First-principles data

bcc In
functional: GGA-PBE
density ρ: 6.978 g/cm^3
mean nearest-neighbour distance: 3.286 Å
lattice constant a: 3.795 Å
mean distance between the indium site and the 8 closest atoms: 3.286 Å
experiment: In (distorted fcc, I4/mmm): density 7.3 g/cm³

In5As4Sb in R3m, no. 160
functional: GGA-PBEsol
formation enthalpy: -0.15 eV atom⁻¹

ZrTi2N3 in Immm, -3% uniaxial strain along [010]
functional: GGA-PBE
lattice constant a: 3.115 Å
cell parameter along the b axis: 4.265 Å
c lattice constant: 9.357 Å
density ρ: 6.117 g/cm^3
mean nearest-neighbour distance: 2.126 Å
shortest Ti–neighbor distance in the first coordination shell: 2.123 Å

PdSeS in Pca2_1, no. 29, +3% strain applied along the [010] axis
functional: rev-vdW-DF2
mean strain normal to the load axis: -0.483 %